Computed values

We ran r2SCAN+rVV10 on Im-3m Mo(100) on P6/mmm TiB2(10-12), fit 2 and found that its ideal work of separation (W<sub>sep</sub>) is 5.61 J/m^2, its d<sub>min</sub> (film–substrate) is 2.33 Å and its work function difference (Mo minus TiB<sub>2</sub>) is 0.530 eV.
We ran r2SCAN+rVV10 on a cubic platinum (100)/cubic thallium chloride (100) junction (remark: this method failed a lab check: work of separation) and found that its ideal work of separation (W<sub>sep</sub>) is 0.908 J/m^2.
When a cubic YZn (111)/cubic strontium sulfide (100) junction is calculated with r2SCAN+rVV10 (remark: this method failed a lab check: work of separation), the ideal work of separation (W<sub>sep</sub>) is 1.03 J/m^2.
When a tetragonal iridium oxide (100)/hexagonal sodium peroxide (10-10) junction is calculated with r2SCAN+rVV10 (remark: this method failed a lab check: work of separation), the ideal work of separation (W<sub>sep</sub>) is 1.89 J/m^2.
We ran r2SCAN+rVV10 on a hexagonal NdGa<sub>2</sub> (0001)/cubic aluminum antimonide (111)B junction, lattice match 3 (remark: this method failed a lab check: work of separation) and found that its ideal work of separation (W<sub>sep</sub>) is 2.33 J/m^2.
We ran r2SCAN+rVV10 on a cubic strontium oxide (100)/orthorhombic GeAsSe (001) junction and found that its ideal work of separation (W<sub>sep</sub>) is 0.353 J/m^2, its d<sub>min</sub> (film–substrate) is 3.30 Å and its interfacial dipole shift is -0.398 eV.
When Fm-3m NaF(100) on Pna21 MgSiN2(100) is calculated with r2SCAN+rVV10, the ideal work of separation (W<sub>sep</sub>) is 0.960 J/m^2, the d<sub>min</sub> (film–substrate) is 1.73 Å and the interfacial dipole shift is -2.93 eV.
We ran r2SCAN+rVV10 on P4/mmm TiAl(001) on Pm-3m ScPt3(100), fit 3 and found that its ideal work of separation (W<sub>sep</sub>) is 6.65 J/m^2, its d<sub>min</sub> (film–substrate) is 2.68 Å and its work function difference (TiAl minus ScPt<sub>3</sub>) is -0.555 eV.
We ran r2SCAN+rVV10 on a monoclinic lanthanum niobate (010)/titanium dioxide (101) (I4<sub>1</sub>/amd) junction and found that its ideal work of separation (W<sub>sep</sub>) is 1.17 J/m^2, its d<sub>min</sub> (film–substrate) is 1.99 Å and its interfacial dipole shift is -1.01 eV.
When a tetragonal Ca<sub>3</sub>BN<sub>3</sub> (110)/hexagonal magnesium telluride (11-20) junction is calculated with r2SCAN+rVV10, the ideal work of separation (W<sub>sep</sub>) is 0.720 J/m^2, the d<sub>min</sub> (film–substrate) is 2.03 Å and the interfacial dipole shift is -2.01 eV.
We ran r2SCAN+rVV10 on a cubic sodium fluoride (100)/tetragonal Sr<sub>4</sub>As<sub>2</sub>O (001) junction and found that its ideal work of separation (W<sub>sep</sub>) is 0.460 J/m^2, its d<sub>min</sub> (film–substrate) is 2.53 Å and its interfacial dipole shift is -1.04 eV.
We ran r2SCAN+rVV10 on a silica (101) (P4<sub>1</sub>2<sub>1</sub>2)/trigonal Ba<sub>5</sub>Ta<sub>4</sub>O<sub>15</sub> (0001) junction and found that its ideal work of separation (W<sub>sep</sub>) is 0.391 J/m^2, its d<sub>min</sub> (film–substrate) is 2.51 Å and its interfacial dipole shift is 2.08 eV.